DFT-r2SCAN run on CsRb2TeF (P4/mmm) (remark: without LO-TO splitting) finished: highest Γ-point phonon frequency = 206 cm⁻¹
MACE-MPA-0+D3(BJ) (machine-learned potential) run on AgAcOS (No. 129) (remark: without LO-TO splitting) finished: highest Γ-point phonon frequency = 456 cm⁻¹
DFT-r2SCAN run on Pt₄VMnMo₂ (No. 65) (remark: doubtful; without LO-TO splitting) finished: highest Γ-point phonon frequency = 266 cm⁻¹
DFT-r2SCAN run on PdSrTe (No. 216), on the lattice of CaPdTe (remark: without LO-TO splitting) finished: highest Γ-point phonon frequency = 173 cm⁻¹
DFT-HSE06 run on Ta2PdAuAl2 (C2/m) (remark: without LO-TO splitting) finished: highest Γ-point phonon frequency = 482 cm⁻¹
PET-OMat-S (machine-learned potential) run on MnCd₂S₃ (No. 186), +1% biaxial strain in the (11-20) plane (remark: not the ground state; without LO-TO splitting) finished: highest Γ-point phonon frequency = 304 cm⁻¹
DFT (LDA) run on AlScYMg (No. 216) (remark: without LO-TO splitting) finished: highest Γ-point phonon frequency = 264 cm⁻¹
MACE-MPA-0 (machine-learned potential) run on Ni₄TiMg (No. 216) (remark: without LO-TO splitting) finished: highest Γ-point phonon frequency = 334 cm⁻¹
rev-vdW-DF2 run on InHg₂AgSe₄ (No. 121), -3% biaxial strain in the (001) plane, other dimensions held (remark: without LO-TO splitting) finished: highest Γ-point phonon frequency = 212 cm⁻¹
DFT-HSE06 run on RuTi3CN (Amm2) (remark: without LO-TO splitting) finished: highest Γ-point phonon frequency = 772 cm⁻¹
HISS run on rock-salt TiC (Fm-3m), -1% uniaxial strain along [111] (remark: without LO-TO splitting) finished: highest Γ-point phonon frequency = 537 cm⁻¹
DFT-PBEsol run on CuRu₄Ta₃ (No. 47), +4.5% uniaxial strain along [001] (remark: without LO-TO splitting) finished: highest Γ-point phonon frequency = 232 cm⁻¹